Simulation summary

[rVV10] Ti₂Li (space group I4/mmm): mean density of states in a window of roughly ±0.2 eV centred on E_F = 0.876 states/eV per atom, average electron speed at the Fermi level = 2.813 10⁵ m/s
[BLYP] Cr2FeAl (space group Pmmm), +2.4% biaxial strain in the (001) plane (remark: doubtful): mean density of states in a window of roughly ±0.2 eV centred on E_F = 0.893 states/eV per atom, average electron speed at the Fermi level = 2.069 10⁵ m/s, spin polarisation near the Fermi level = -80.26 %, largest local magnetic moment (spin contribution) = 1.835 μ_B
[WC] NbIrCuPt (space group Pmmm): mean density of states in a window of roughly ±0.2 eV centred on E_F = 0.898 states/eV per atom, average electron speed at the Fermi level = 3.229 10⁵ m/s
[DFT (PBEsol)] CrB-type scandium monosilicide (space group Cmcm): mean density of states in a window of roughly ±0.2 eV centred on E_F = 0.520 states/eV per atom, average electron speed at the Fermi level = 4.221 10⁵ m/s
[PBEsol+SOC] Zr₃RuCd₂ (space group P4/mmm), constrained to the Ti₃RuCd₂ lattice: mean density of states in a window of roughly ±0.2 eV centred on E_F = 0.855 states/eV per atom
[rMS-RPBEl] AlSb (aluminum antimonide) (space group P6₃/mmc), ε_biax = +2% in the (0001) plane, all other strains zero: mean density of states in a window of roughly ±0.2 eV centred on E_F = 0.381 states/eV per atom, average electron speed at the Fermi level = 8.348 10⁵ m/s, ⟨σ_∥⟩ (tension positive) = 2.513 GPa
[optPBE-vdW] NbO₂ (niobium dioxide) (space group R3m): mean density of states in a window of roughly ±0.2 eV centred on E_F = 0.802 states/eV per atom, average electron speed at the Fermi level = 2.159 10⁵ m/s
[DFT (r2SCAN)] Ti3Cd2 (space group R-3m): mean density of states in a window of roughly ±0.2 eV centred on E_F = 0.896 states/eV per atom, spin polarisation near the Fermi level = 4.02 %, largest local magnetic moment (spin contribution) = 1.023 μ_B
[DFT (PBEsol)] PtNiSi4 (space group R-3m): mean density of states in a window of roughly ±0.2 eV centred on E_F = 0.315 states/eV per atom, intraband plasma frequency ω_p (isotropic average) = 5.318 eV, unscreened plasma energy in the basal plane = 5.511 eV, Drude plasma frequency for light polarized along c = 4.909 eV, ρ_0λ averaged over transport directions = 12.92 10⁻¹⁶ Ω m², ab-plane ρ × λ = 11.70 10⁻¹⁶ Ω m²
[DFT (PBEsol)] CdTi (space group P-6m2): mean density of states in a window of roughly ±0.2 eV centred on E_F = 0.763 states/eV per atom, intraband plasma frequency ω_p (isotropic average) = 3.273 eV, unscreened plasma energy in the basal plane = 3.960 eV, Drude plasma frequency for light polarized along c = 0.887 eV, ρ_0λ averaged over transport directions = 18.60 10⁻¹⁶ Ω m², ab-plane ρ × λ = 12.89 10⁻¹⁶ Ω m²
[DFT-LDA] InGaPSb (space group P3m1), (0001) in-plane biaxial strain of -3%: mean density of states in a window of roughly ±0.2 eV centred on E_F = 0.214 states/eV per atom, average electron speed at the Fermi level = 3.926 10⁵ m/s
[DFT-LDA] HfZrNi₄ (space group F-43m): mean density of states in a window of roughly ±0.2 eV centred on E_F = 0.872 states/eV per atom
[r²SCAN+SOC] NbAl (space group Fd-3m): mean density of states in a window of roughly ±0.2 eV centred on E_F = 0.671 states/eV per atom
[hybrid DFT (HSE06)] half-Heusler MgPtSb: mean density of states in a window of roughly ±0.2 eV centred on E_F = 0.352 states/eV per atom, average electron speed at the Fermi level = 9.483 10⁵ m/s
[DFT (PBEsol)] Mg₃La (space group I4/mmm): mean density of states in a window of roughly ±0.2 eV centred on E_F = 0.722 states/eV per atom
[DFT (r2SCAN)] ZrW₂Mo₅ (space group I4/mmm), constrained to the TaW₂Mo₅ lattice: mean density of states in a window of roughly ±0.2 eV centred on E_F = 0.500 states/eV per atom
[DFT (PBEsol)] AlBAsSb (space group R3m), external pressure of 4 GPa: mean density of states in a window of roughly ±0.2 eV centred on E_F = 0.311 states/eV per atom, average electron speed at the Fermi level = 9.584 10⁵ m/s
[LDA+SOC] PdAg₈ (space group I4/mmm): mean density of states in a window of roughly ±0.2 eV centred on E_F = 0.267 states/eV per atom
[WC] La₂Ru₄ZnGe₃ (space group P-4m2): mean density of states in a window of roughly ±0.2 eV centred on E_F = 0.476 states/eV per atom
[r²SCAN+SOC] NbTi₃C₂Si₂ (space group Pmm2): mean density of states in a window of roughly ±0.2 eV centred on E_F = 0.611 states/eV per atom
[DFT (r2SCAN)] Fe₇Ga (space group I4/mmm): mean density of states in a window of roughly ±0.2 eV centred on E_F = 0.517 states/eV per atom, spin polarisation near the Fermi level = -39.23 %, largest local magnetic moment (spin contribution) = 2.715 μ_B
[vdW-DF-cx] LaNiGe (space group I4₁md): mean density of states in a window of roughly ±0.2 eV centred on E_F = 0.774 states/eV per atom
[hybrid DFT (HSE06)] Ta₂CuCS₂ (space group P3m1): mean density of states in a window of roughly ±0.2 eV centred on E_F = 0.162 states/eV per atom
[DFT (r2SCAN)] NbW (space group Cmmm): mean density of states in a window of roughly ±0.2 eV centred on E_F = 0.661 states/eV per atom, average electron speed at the Fermi level = 7.155 10⁵ m/s, intraband plasma frequency ω_p (isotropic average) = 8.057 eV, ρ_0λ averaged over transport directions = 6.802 10⁻¹⁶ Ω m²